Formula & Case & Theory & Remark & Backward reaction barrier [eV] \\
\hline
amorphous SiO2 (4.1 F nm⁻²) & etch step (*O)2SiF2 + F(g) → (*O)SiF3 + *O• (F• breaking the Si-O back bond, from the Si side), initial bond lengths at one Si site: Si–F 1.56 and 1.58 Å, Si–O 1.60 and 1.61 Å, cell area 1.45 nm² & HSE06-D3(BJ)//r²SCAN+rVV10 with a ωB97M-V cluster correction & r2SCAN+rVV10 missed its lab check on barriers; one patch of a glass that a learned potential made; one site of one small amorphous model; semilocal DFT tends to lower or remove radicals' barriers; the saddle covers only a later part of the step; the saddle covers only part of the step; the surface is metastable, as it has a lower form & 0.67 \\